{"compound": "the reaction Co(iPr-amd)2* → Co(CH3CH(CH3)NC(CH2)NCH(CH3)CH3)(iPr-amd)* + H* on Si-terminated CoSi2(111) precovered with 6.1 H per nm²", "system": "1.49 nm² cell, iPr-amd: N,N'-diisopropylacetamidinate", "method": "rev-vdW-DF2", "remark": "this method missed its lab check on clean surfaces' barriers; the clean surface was searched harder than the layer", "change in transition-state energy from the clean surface, with both energies relative to the gas [eV]": 0.68}
{"compound": "the reaction HCOOH* → HCOO* + H* on Ru(10-15) precovered with 1.2 dmbd per nm²", "system": "1.69 nm² cell, dmbd: 2,3-dimethylbutadiene", "method": "r2SCAN+rVV10//rev-vdW-DF2", "remark": "the same calculation in rev-vdW-DF2 missed its lab check on clean surfaces' barriers; the clean surface's cell may differ in width", "change in transition-state energy from the clean surface, with both energies relative to the gas [eV]": -0.05}
{"compound": "SiH3N(CH3)2(ads) → SiH2N(CH3)2(ads) + H(ads) on TaSi2(10-12) (Si termination, Ta precoverage 17.7 nm⁻²)", "system": "slab area 1.53 × 10⁻¹⁴ cm² per cell", "method": "optB88-vdW//rev-vdW-DF2", "remark": "the same calculation in rev-vdW-DF2 missed its lab check on clean surfaces' barriers; the layer has a lower arrangement that the search missed; the clean surface's value is doubtful", "change in transition-state energy from the clean surface, with both energies relative to the gas [eV]": -1.96}
{"compound": "the reaction (CH3)2NNH2* → CH3N(CH2)NH2* + H* on Ir(111) precovered with 7.8 NH per nm²", "system": "1.03 nm² cell", "method": "r2SCAN+rVV10//rev-vdW-DF2", "remark": "the same calculation in rev-vdW-DF2 missed its lab check on clean surfaces' barriers; the layer has a lower arrangement that the search missed; it binds differently on the clean surface", "change in transition-state energy from the clean surface, with both energies relative to the gas [eV]": 1.86}
{"compound": "N2H4* → 2 NH2* on Rh(111) with 1.9 EtCp/nm² preadsorbed", "system": "slab area 1.57 × 10⁻¹⁴ cm² per cell", "method": "RPBE//rev-vdW-DF2", "remark": "the clean surface's cell may differ in width", "change in transition-state energy from the clean surface, with both energies relative to the gas [eV]": 0.54}
{"compound": "the reaction Mo(CH2CHCH2)Cp(CO)2* → MoCp(CO)2* + CH2CHCH2* on Mo(321) precovered with 6.6 CO per nm²", "system": "1.67 nm² cell", "method": "RPBE//rev-vdW-DF2", "remark": "the barrier may be far too high, as the path may not begin at the reactant's lowest pose; the clean surface was searched harder than the layer; the saddle is mainly another motion than the bond's breaking; the clean surface's value is doubtful; it binds differently on the clean surface", "change in transition-state energy from the clean surface, with both energies relative to the gas [eV]": 1.63}
{"compound": "reaction NiCp(NO)* → Ni(Cp)* + NO* on Al/Ni-terminated NiAl(110) precovered with 22.4 Ni per nm²", "system": "slab area 0.94 × 10⁻¹⁴ cm² per cell", "method": "rev-vdW-DF2", "remark": "this method missed its lab check on clean surfaces' barriers; the surface itself rearranges; the layer rearranges into a higher form than its reference, and a lower one may exist; it binds differently on the clean surface", "change in transition-state energy from the clean surface, with both energies relative to the gas [eV]": -1.59}
{"compound": "the reaction Si3H8* → SiH3SiHSiH3* + H* on Si-terminated PtSi(011) (axes b < a < c) precovered with 6.3 Cl per nm²", "system": "1.58 nm² cell", "method": "r2SCAN+rVV10//rev-vdW-DF2", "remark": "the same calculation in rev-vdW-DF2 missed its lab check on clean surfaces' barriers; the surface itself rearranges; it binds differently on the clean surface", "change in transition-state energy from the clean surface, with both energies relative to the gas [eV]": 0.82}